Relaxed structures from a DFT study of a Si vacancy near the interface of pseudomorphic Ge on Si(001)

They can include metastable forms and reference structures, such as a clean host or a free molecule. Learned potentials proposed many of the starting structures, and made any amorphous part.

A periodic cell (Ge120Si119, net moment 2 μB), relaxed in HSE06:
239
Lattice="12.174 0 0 0 12.174 0 0 0 33.8162" pbc="T T T"
Ge 7.897 0.603 0.691
Ge 11.551 1.821 0.693
Ge 3.029 3.038 0.691
Ge 6.681 4.255 0.69
Ge 10.334 5.473 0.69
Ge 1.812 6.691 0.691
Ge 5.463 7.907 0.689
Ge 9.115 9.125 0.69
Ge 0.594 10.342 0.691
Ge 4.244 11.558 0.689
Ge 3.641 1.214 2.159
Ge 7.293 2.432 2.16
Ge 10.946 3.65 2.161
Ge 2.425 4.867 2.159
Ge 6.076 6.084 2.159
Ge 9.729 7.302 2.159
Ge 1.208 8.52 2.161
Ge 4.859 9.736 2.159
Ge 8.511 10.954 2.16
Ge 12.164 12.171 2.161
Ge 1.816 0.613 3.624
Ge 5.466 1.829 3.623
Ge 9.118 3.047 3.623
Ge 0.598 4.264 3.623
Ge 4.25 5.482 3.623
Ge 7.902 6.699 3.621
Ge 11.555 7.916 3.622
Ge 3.034 9.136 3.625
Ge 6.684 10.352 3.623
Ge 10.337 11.569 3.624
Ge 6.081 0.008 5.09
Ge 9.733 1.225 5.09
Ge 1.21 2.442 5.091
Ge 4.861 3.659 5.09
Ge 8.512 4.876 5.088
Ge 12.167 6.093 5.088
Ge 3.645 7.311 5.088
Ge 7.297 8.528 5.087
Ge 10.951 9.746 5.088
Ge 2.431 10.967 5.093
Ge 7.906 0.623 6.555
Ge 11.558 1.839 6.556
Ge 3.035 3.057 6.558
Ge 6.685 4.276 6.556
Ge 10.34 5.489 6.55
Ge 1.819 6.708 6.554
Ge 5.471 7.927 6.552
Ge 9.123 9.143 6.55
Ge 0.603 10.36 6.553
Ge 4.257 11.584 6.56
Ge 0 0.014 8.02
Ge 3.656 1.241 8.03
Ge 7.301 2.454 8.022
Ge 10.951 3.669 8.021
Ge 2.429 4.886 8.024
Ge 6.079 6.106 8.022
Ge 9.735 7.318 8.014
Ge 1.215 8.537 8.021
Ge 4.867 9.754 8.019
Ge 8.519 10.972 8.017
Ge 1.827 0.626 9.487
Ge 5.481 1.863 9.5
Ge 9.126 3.067 9.488
Ge 0.601 4.284 9.488
Ge 4.252 5.504 9.491
Ge 7.91 6.718 9.481
Ge 11.558 7.934 9.479
Ge 3.043 9.149 9.486
Ge 6.693 10.37 9.482
Ge 10.345 11.585 9.482
Ge 6.089 0.025 10.949
Ge 9.739 1.24 10.947
Ge 1.219 2.457 10.946
Ge 7.308 8.546 10.946
Ge 10.953 9.76 10.947
Ge 4.883 3.7 10.972
Ge 8.52 4.9 10.954
Ge 12.167 6.116 10.953
Ge 3.643 7.33 10.964
Ge 2.441 10.975 10.954
Ge 7.914 0.636 12.413
Ge 11.566 1.851 12.409
Ge 3.045 3.073 12.408
Ge 6.709 4.33 12.449
Ge 10.34 5.517 12.422
Ge 1.808 6.732 12.427
Ge 5.488 7.935 12.414
Ge 9.127 9.164 12.416
Ge 0.607 10.37 12.409
Ge 4.271 11.585 12.419
Ge 12.172 0.021 13.871
Ge 3.656 1.243 13.869
Ge 7.304 2.469 13.872
Ge 10.96 3.683 13.868
Ge 2.436 4.9 13.871
Ge 6.126 6.172 13.943
Ge 9.731 7.348 13.898
Ge 1.194 8.56 13.901
Ge 4.892 9.755 13.882
Ge 8.524 10.989 13.887
Ge 1.829 0.63 15.322
Ge 5.482 1.854 15.332
Ge 9.124 3.095 15.324
Ge 0.608 4.291 15.331
Ge 4.266 5.505 15.329
Ge 3.058 9.144 15.321
Ge 10.353 11.597 15.346
Ge 11.531 7.967 15.381
Ge 6.712 10.373 15.367
Ge 7.948 6.837 15.451
Ge 6.107 0.031 16.813
Ge 9.714 1.254 16.795
Ge 1.209 2.454 16.786
Ge 4.864 3.673 16.791
Ge 8.521 4.916 16.808
Ge 0.002 6.119 16.803
Ge 3.678 7.329 16.794
Ge 2.466 10.974 16.77
Ge 10.911 9.801 16.883
Ge 7.412 8.716 17.008
Si 7.944 0.567 18.22
Si 11.549 1.848 18.181
Si 3.037 3.047 18.188
Si 6.691 4.265 18.188
Si 10.335 5.548 18.206
Si 1.843 6.711 18.197
Si 5.502 7.938 18.215
Si 0.649 10.363 18.167
Si 4.273 11.57 18.193
Si 9.205 9.521 18.595
Si 3.614 1.205 19.533
Si 7.282 2.408 19.518
Si 10.929 3.679 19.536
Si 2.427 4.868 19.54
Si 6.087 6.087 19.55
Si 1.213 8.528 19.542
Si 12.116 12.147 19.503
Si 9.728 7.396 19.575
Si 4.867 9.745 19.555
Si 10.17 11.299 20.579
Si 1.774 0.576 20.881
Si 5.454 1.8 20.883
Si 9.106 2.998 20.87
Si 0.597 4.237 20.889
Si 4.255 5.463 20.896
Si 7.918 6.675 20.904
Si 11.586 7.865 20.919
Si 3.037 9.119 20.904
Si 6.72 10.311 20.872
Si 9.657 1.035 22.062
Si 1.182 2.396 22.233
Si 4.847 3.623 22.242
Si 8.509 4.825 22.242
Si 7.285 8.497 22.248
Si 10.912 9.709 22.189
Si 2.404 10.938 22.243
Si 6.072 12.132 22.215
Si 0.001 6.041 22.263
Si 3.639 7.285 22.251
Si 11.487 1.718 23.494
Si 7.895 0.563 23.56
Si 3.014 3.011 23.593
Si 6.676 4.231 23.597
Si 10.33 5.438 23.598
Si 1.817 6.667 23.61
Si 5.46 7.888 23.609
Si 9.117 9.096 23.59
Si 0.562 10.33 23.57
Si 4.24 11.538 23.586
Si 3.633 1.19 24.948
Si 7.295 2.395 24.932
Si 10.915 3.567 24.897
Si 1.181 8.503 24.938
Si 8.501 10.925 24.941
Si 12.138 12.145 24.933
Si 2.417 4.834 24.958
Si 6.067 6.055 24.959
Si 9.721 7.271 24.951
Si 4.846 9.718 24.953
Si 1.797 0.583 26.294
Si 5.466 1.796 26.298
Si 9.11 3.007 26.299
Si 0.57 4.203 26.275
Si 4.241 5.447 26.315
Si 7.894 6.669 26.311
Si 11.542 7.884 26.308
Si 3.012 9.111 26.3
Si 6.677 10.325 26.307
Si 10.322 11.538 26.304
Si 12.148 6.042 27.645
Si 9.719 1.19 27.666
Si 1.196 2.406 27.66
Si 4.858 3.621 27.665
Si 8.507 4.84 27.66
Si 3.626 7.282 27.659
Si 7.284 8.499 27.666
Si 10.935 9.714 27.665
Si 2.408 10.936 27.66
Si 6.069 12.15 27.666
Si 7.894 0.589 29.027
Si 11.546 1.803 29.024
Si 3.025 3.019 29.018
Si 6.681 4.238 29.024
Si 10.329 5.454 29.021
Si 1.799 6.663 29.011
Si 5.454 7.894 29.02
Si 9.109 9.111 29.026
Si 0.586 10.327 29.023
Si 4.237 11.546 29.019
Si 3.634 1.198 30.383
Si 7.29 2.417 30.387
Si 10.941 3.633 30.384
Si 2.419 4.848 30.378
Si 6.07 6.069 30.379
Si 9.723 7.284 30.381
Si 1.196 8.496 30.374
Si 4.849 9.722 30.38
Si 8.504 10.938 30.386
Si 12.156 12.154 30.385
Si 1.808 0.594 31.744
Si 5.46 1.812 31.743
Si 9.115 3.03 31.746
Si 0.594 4.246 31.742
Si 4.244 5.464 31.74
Si 7.895 6.682 31.741
Si 11.547 7.898 31.742
Si 3.022 9.112 31.738
Si 6.675 10.334 31.743
Si 10.33 11.552 31.746
Si 9.725 1.206 33.102
Si 1.204 2.423 33.1
Si 4.855 3.641 33.098
Si 8.508 4.859 33.099
Si 12.161 6.075 33.099
Si 3.638 7.292 33.097
Si 7.289 8.511 33.098
Si 10.942 9.727 33.099
Si 2.419 10.942 33.097
Si 6.071 12.163 33.099

A periodic cell (Ge240Si239), relaxed in HSE06:
479
Lattice="12.174 12.174 0 -12.174 12.174 0 0 0 33.8162" pbc="T T T"
Ge -0.61 1.826 0.697
Ge 3.044 3.045 0.694
Ge -1.827 5.477 0.697
Ge 1.827 6.695 0.695
Ge -6.696 7.914 0.695
Ge 5.477 7.913 0.694
Ge -3.045 9.13 0.695
Ge 9.13 9.132 0.697
Ge 0.608 10.346 0.695
Ge -7.911 11.57 0.692
Ge 4.257 11.561 0.692
Ge -4.262 12.785 0.695
Ge 7.911 12.782 0.697
Ge -0.609 14.001 0.695
Ge 3.042 15.217 0.695
Ge -5.481 16.437 0.695
Ge 6.694 16.434 0.696
Ge -1.826 17.654 0.697
Ge 1.827 18.872 0.696
Ge 0.609 22.524 0.697
Ge 0 0.001 2.165
Ge -1.219 3.652 2.166
Ge 2.435 4.87 2.163
Ge -6.088 6.087 2.163
Ge 6.085 6.088 2.163
Ge -2.437 7.304 2.163
Ge 1.217 8.52 2.163
Ge -7.303 9.743 2.161
Ge 4.867 9.738 2.162
Ge -3.653 10.958 2.162
Ge 8.52 10.957 2.165
Ge -0.001 12.173 2.162
Ge -8.521 13.394 2.162
Ge 3.649 13.388 2.161
Ge -4.871 14.611 2.163
Ge 7.301 14.607 2.165
Ge -1.217 15.827 2.164
Ge 2.434 17.044 2.163
Ge -2.435 19.48 2.165
Ge 1.219 20.698 2.165
Ge 0.608 4.261 3.627
Ge 4.26 5.479 3.627
Ge -4.262 6.695 3.627
Ge -0.61 7.913 3.626
Ge -9.128 9.135 3.627
Ge 3.042 9.129 3.627
Ge -5.478 10.349 3.627
Ge 6.693 10.347 3.626
Ge -1.827 11.566 3.627
Ge 10.347 11.566 3.627
Ge -10.347 12.784 3.626
Ge 1.825 12.782 3.627
Ge -6.696 14.002 3.627
Ge 5.474 13.997 3.627
Ge -3.044 15.219 3.626
Ge 9.128 15.217 3.627
Ge 0.609 16.436 3.627
Ge 4.26 17.653 3.627
Ge -4.262 18.87 3.627
Ge -0.608 20.089 3.627
Ge 1.218 2.436 5.092
Ge -3.654 4.869 5.091
Ge 0 6.087 5.092
Ge 3.651 7.304 5.092
Ge -4.871 8.522 5.091
Ge 7.302 8.522 5.091
Ge -1.218 9.738 5.091
Ge -9.737 10.961 5.093
Ge 2.434 10.955 5.091
Ge -6.087 12.176 5.091
Ge 6.083 12.171 5.093
Ge -2.435 13.393 5.091
Ge 9.738 13.391 5.091
Ge 1.217 14.609 5.091
Ge -7.305 15.827 5.092
Ge 4.868 15.825 5.091
Ge -3.654 17.044 5.092
Ge 0 18.262 5.091
Ge 3.653 19.48 5.091
Ge -1.218 21.914 5.091
Ge -0.608 1.825 6.554
Ge 3.044 3.045 6.558
Ge -1.827 5.477 6.555
Ge 1.826 6.694 6.558
Ge -6.696 7.914 6.557
Ge 5.476 7.913 6.558
Ge -3.045 9.13 6.557
Ge 9.129 9.132 6.554
Ge 0.609 10.345 6.557
Ge -7.912 11.572 6.56
Ge 4.258 11.56 6.56
Ge -4.262 12.786 6.557
Ge 7.911 12.782 6.555
Ge -0.609 14.002 6.557
Ge 3.042 15.217 6.557
Ge -5.48 16.437 6.558
Ge 6.694 16.435 6.557
Ge -1.827 17.654 6.555
Ge 1.827 18.871 6.557
Ge 0.609 22.524 6.555
Ge 0 0.001 8.021
Ge -1.216 3.651 8.018
Ge 2.435 4.869 8.024
Ge -6.088 6.087 8.022
Ge 6.085 6.088 8.024
Ge -2.435 7.303 8.021
Ge 1.219 8.519 8.024
Ge -7.306 9.742 8.021
Ge 4.866 9.733 8.029
Ge -3.655 10.958 8.019
Ge 8.52 10.957 8.021
Ge 0.001 12.174 8.019
Ge -8.519 13.399 8.029
Ge 3.653 13.39 8.021
Ge -4.872 14.612 8.024
Ge 7.305 14.608 8.02
Ge -1.219 15.829 8.021
Ge 2.435 17.044 8.023
Ge -2.438 19.481 8.018
Ge 1.215 20.697 8.02
Ge -3.04 3.04 9.482
Ge 0.609 4.257 9.486
Ge 4.26 5.479 9.493
Ge -4.26 6.694 9.487
Ge -0.608 7.908 9.487
Ge -9.134 9.133 9.485
Ge 3.041 9.119 9.5
Ge 6.695 10.348 9.487
Ge -5.482 10.353 9.485
Ge -1.827 11.566 9.481
Ge 10.347 11.566 9.485
Ge -10.349 12.784 9.487
Ge 1.828 12.779 9.485
Ge -6.695 14.013 9.5
Ge 5.48 13.998 9.485
Ge -3.046 15.224 9.486
Ge 0.607 16.438 9.487
Ge 4.26 17.653 9.489
Ge -4.263 18.875 9.486
Ge -0.614 20.091 9.482
Ge -3.645 4.864 10.948
Ge -4.872 8.524 10.945
Ge -1.216 9.739 10.943
Ge -2.438 13.393 10.943
Ge 1.218 14.607 10.945
Ge 4.876 15.824 10.95
Ge -0.009 18.267 10.948
Ge 3.645 19.481 10.95
Ge 1.218 2.433 10.955
Ge 0.002 6.08 10.953
Ge 3.645 7.29 10.973
Ge 7.302 8.524 10.955
Ge -9.745 10.957 10.952
Ge 2.44 10.954 10.954
Ge -6.094 12.177 10.954
Ge 6.091 12.175 10.952
Ge 9.742 13.391 10.951
Ge -7.299 15.842 10.973
Ge -3.655 17.051 10.953
Ge -1.222 21.914 10.951
Ge -0.608 1.823 12.421
Ge 3.041 3.041 12.424
Ge -1.821 5.469 12.419
Ge 1.817 6.664 12.441
Ge -6.699 7.914 12.408
Ge 5.479 7.917 12.424
Ge -3.042 9.133 12.405
Ge 9.128 9.135 12.421
Ge 0.61 10.341 12.41
Ge -7.921 11.565 12.419
Ge 4.267 11.566 12.419
Ge -4.264 12.79 12.41
Ge 7.919 12.779 12.417
Ge -0.612 13.999 12.405
Ge 3.045 15.218 12.408
Ge 6.709 16.423 12.413
Ge -5.471 16.467 12.441
Ge -1.833 17.662 12.419
Ge 1.811 18.883 12.413
Ge 0.601 22.526 12.417
Ge -1.213 3.643 13.893
Ge 2.416 4.831 13.924
Ge -6.078 6.083 13.857
Ge 6.104 6.127 13.924
Ge -2.43 7.305 13.866
Ge 1.219 8.514 13.875
Ge -7.31 9.737 13.877
Ge 4.877 9.742 13.89
Ge -3.651 10.96 13.867
Ge 8.528 10.96 13.89
Ge -0.003 12.172 13.867
Ge 12.166 12.171 13.89
Ge -8.531 13.389 13.89
Ge 3.656 13.395 13.877
Ge -4.873 14.618 13.875
Ge 7.32 14.6 13.889
Ge -1.223 15.826 13.866
Ge 2.424 17.049 13.857
Ge -2.441 19.489 13.893
Ge 1.2 20.705 13.889
Ge 4.26 5.479 15.347
Ge -4.255 6.693 15.323
Ge -0.605 7.898 15.335
Ge 3.043 9.13 15.336
Ge -5.475 10.345 15.326
Ge -1.827 11.566 15.332
Ge 1.821 12.787 15.326
Ge -6.697 14.001 15.336
Ge 5.485 14.002 15.341
Ge -3.049 15.233 15.335
Ge 0.601 16.439 15.323
Ge 4.26 17.653 15.299
Ge 3.035 21.304 15.341
Ge 0.59 4.186 15.412
Ge 6.706 10.357 15.359
Ge 10.347 11.566 15.366
Ge -10.36 12.774 15.359
Ge 9.147 15.198 15.364
Ge -4.243 18.945 15.412
Ge -0.627 20.107 15.364
Ge -3.651 4.869 16.793
Ge 0.004 6.071 16.808
Ge 3.666 7.313 16.806
Ge -4.862 8.518 16.788
Ge -1.216 9.732 16.793
Ge -9.734 10.956 16.819
Ge 2.424 10.959 16.79
Ge -6.078 12.172 16.79
Ge 6.08 12.176 16.819
Ge -2.438 13.4 16.793
Ge 1.208 14.614 16.788
Ge -7.32 15.819 16.806
Ge 4.852 15.838 16.774
Ge -3.658 17.061 16.808
Ge -0.003 18.262 16.793
Ge 3.668 19.468 16.774
Ge 1.15 2.325 16.924
Ge 7.37 8.632 16.924
Ge 9.738 13.371 16.86
Ge -1.218 21.934 16.86
Si -1.818 5.434 18.206
Si 1.833 6.695 18.206
Si -6.693 7.922 18.187
Si 5.493 7.934 18.218
Si -3.035 9.111 18.198
Si 0.603 10.353 18.199
Si -7.898 11.562 18.198
Si 4.244 11.569 18.198
Si -4.257 12.779 18.199
Si 7.886 12.818 18.248
Si -0.619 14.021 18.197
Si -9.147 15.198 18.218
Si 3.039 15.209 18.187
Si -5.487 16.436 18.206
Si 6.663 16.477 18.169
Si -1.836 17.698 18.206
Si 1.857 18.828 18.169
Si 0.634 22.487 18.249
Si -0.666 1.61 18.415
Si 9.186 9.347 18.415
Si -6.095 6.106 19.543
Si -2.425 7.276 19.548
Si -7.289 9.739 19.546
Si -3.643 10.946 19.544
Si -0.01 12.186 19.544
Si 3.636 13.392 19.546
Si 7.245 14.67 19.52
Si -1.229 15.856 19.548
Si 2.442 17.026 19.543
Si 1.275 20.635 19.52
Si -1.237 3.588 19.57
Si 2.427 4.862 19.557
Si 6.093 6.096 19.557
Si 1.223 8.526 19.55
Si 4.873 9.762 19.551
Si -8.528 13.37 19.551
Si -4.877 14.605 19.55
Si -2.417 19.543 19.57
Si 8.614 11.278 19.876
Si -0.094 24.026 19.877
Si 0.597 4.232 20.904
Si 4.26 5.479 20.905
Si -4.259 6.68 20.898
Si -0.604 7.904 20.904
Si -9.106 9.12 20.903
Si 3.048 9.142 20.91
Si -5.464 10.34 20.904
Si 6.685 10.41 20.923
Si -1.827 11.566 20.905
Si -10.339 12.721 20.924
Si 1.81 12.792 20.904
Si -6.702 13.989 20.91
Si 5.452 14.012 20.903
Si -3.05 15.228 20.904
Si 9.075 15.191 20.886
Si 0.605 16.452 20.898
Si 4.26 17.653 20.901
Si -4.251 18.899 20.904
Si -0.554 20.114 20.886
Si 9.543 13.136 21.944
Si -1.022 22.17 21.942
Si 1.184 2.383 22.239
Si 7.335 8.575 22.239
Si -3.665 4.85 22.26
Si 0.004 6.071 22.254
Si 3.667 7.313 22.257
Si -4.864 8.508 22.258
Si -1.225 9.731 22.256
Si -9.658 10.945 22.286
Si 2.405 10.96 22.26
Si -6.058 12.172 22.26
Si 6.005 12.186 22.286
Si -2.429 13.4 22.256
Si 1.21 14.623 22.257
Si -7.321 15.818 22.257
Si 4.856 15.832 22.261
Si -3.658 17.061 22.254
Si 0.012 18.282 22.259
Si 3.664 19.473 22.261
Si -0.737 1.666 23.411
Si 9.257 9.293 23.411
Si 3.015 3.022 23.602
Si -1.83 5.452 23.599
Si 1.832 6.693 23.607
Si -6.688 7.908 23.617
Si 5.505 7.936 23.602
Si -3.043 9.117 23.614
Si 0.59 10.346 23.617
Si -7.858 11.563 23.636
Si 4.204 11.569 23.636
Si -4.244 12.786 23.617
Si 7.871 12.782 23.566
Si -0.61 14.015 23.614
Si 3.034 15.223 23.617
Si -5.486 16.439 23.607
Si 6.683 16.439 23.615
Si -1.824 17.68 23.598
Si 1.837 18.866 23.615
Si 0.65 22.523 23.567
Si -1.257 3.545 24.854
Si 8.536 10.971 24.907
Si 12.158 12.161 24.907
Si 7.3 14.609 24.947
Si -2.397 19.587 24.853
Si 1.221 20.696 24.947
Si 2.429 4.856 24.954
Si -6.088 6.087 24.976
Si 6.092 6.101 24.954
Si -2.433 7.283 24.964
Si 1.214 8.517 24.965
Si -7.283 9.731 24.983
Si 4.864 9.743 24.966
Si -3.647 10.95 24.97
Si -0.007 12.181 24.97
Si -8.518 13.389 24.966
Si 3.63 13.401 24.983
Si -4.868 14.615 24.965
Si -1.221 15.848 24.963
Si 2.434 17.045 24.976
Si 0.573 4.204 26.252
Si 4.26 5.479 26.31
Si -4.258 6.69 26.327
Si -0.611 7.901 26.319
Si -9.131 9.135 26.313
Si 3.04 9.127 26.323
Si -5.465 10.344 26.336
Si 6.714 10.35 26.288
Si -1.827 11.566 26.328
Si 10.347 11.566 26.291
Si -10.368 12.782 26.288
Si 1.811 12.788 26.336
Si -6.694 14.004 26.323
Si 5.478 13.996 26.313
Si -3.042 15.23 26.319
Si 9.129 15.201 26.297
Si 0.604 16.442 26.326
Si 4.26 17.653 26.33
Si -4.227 18.928 26.252
Si -0.609 20.104 26.297
Si -0.016 6.045 27.638
Si -3.638 17.087 27.638
Si 1.212 2.427 27.657
Si -3.647 4.856 27.667
Si 3.647 7.298 27.673
Si -4.862 8.516 27.688
Si 7.309 8.531 27.657
Si -1.216 9.733 27.678
Si -9.752 10.962 27.66
Si 2.433 10.955 27.68
Si -6.087 12.176 27.68
Si 6.099 12.17 27.66
Si -2.438 13.399 27.678
Si 9.742 13.384 27.662
Si 1.208 14.615 27.688
Si -7.3 15.834 27.673
Si 4.872 15.822 27.677
Si -0.007 18.276 27.667
Si 3.648 19.484 27.678
Si -1.221 21.922 27.662
Si -0.61 1.823 29.025
Si 3.039 3.044 29.02
Si -1.827 5.468 29.028
Si 1.811 6.671 29.01
Si -6.697 7.914 29.036
Si 5.481 7.914 29.02
Si -3.038 9.129 29.043
Si 9.13 9.135 29.025
Si 0.608 10.343 29.037
Si -7.923 11.568 29.024
Si 4.269 11.563 29.024
Si -4.262 12.789 29.037
Si 7.917 12.781 29.027
Si -0.615 14.003 29.043
Si 3.043 15.217 29.036
Si 6.7 16.429 29.031
Si -5.465 16.461 29.01
Si -1.827 17.663 29.028
Si 1.82 18.876 29.031
Si 0.603 22.524 29.027
Si -0.002 0.001 30.388
Si -1.217 3.646 30.389
Si 2.431 4.864 30.386
Si -6.086 6.084 30.389
Si 6.089 6.094 30.386
Si -2.432 7.297 30.391
Si 1.211 8.504 30.378
Si -7.309 9.744 30.388
Si 4.872 9.737 30.384
Si -3.652 10.96 30.394
Si 8.522 10.957 30.388
Si -0.002 12.172 30.394
Si -8.525 13.395 30.384
Si 3.656 13.388 30.388
Si -4.865 14.628 30.378
Si 7.306 14.605 30.39
Si -1.222 15.835 30.391
Si 2.432 17.047 30.389
Si -2.436 19.486 30.389
Si 1.214 20.701 30.39
Si 0.607 4.258 31.75
Si 4.26 5.479 31.742
Si -9.133 9.133 31.75
Si 3.041 9.121 31.738
Si 6.695 10.347 31.748
Si -5.482 10.352 31.748
Si -10.349 12.784 31.748
Si 1.828 12.78 31.748
Si -6.695 14.011 31.738
Si 4.26 17.653 31.749
Si -4.261 18.874 31.75
Si -3.043 3.041 31.751
Si -4.261 6.694 31.75
Si -0.608 7.908 31.752
Si -1.827 11.566 31.755
Si 10.347 11.566 31.75
Si 5.479 13.999 31.75
Si -3.045 15.224 31.752
Si 0.607 16.438 31.75
Si -0.61 20.09 31.751
Si 1.216 2.434 33.106
Si -3.653 4.868 33.106
Si 0 6.083 33.106
Si 3.652 7.302 33.1
Si -4.871 8.523 33.102
Si 7.304 8.524 33.106
Si -1.218 9.736 33.105
Si 2.433 10.949 33.097
Si -9.739 10.959 33.104
Si -6.087 12.183 33.097
Si 6.086 12.172 33.104
Si -2.436 13.395 33.105
Si 9.738 13.39 33.107
Si 1.217 14.608 33.102
Si -7.306 15.829 33.1
Si 4.868 15.826 33.104
Si -3.654 17.048 33.106
Si 0 18.264 33.105
Si 3.652 19.48 33.104
Si -1.218 21.915 33.107
